## TaCoRu (Imma)
OFR2 results
remark: doubtful: it includes the strain energy of another functional's geometry
mixing energy relative to TaCo₂ and TaRu₂ in the Fd3̄m structure: -8.358 meV/atom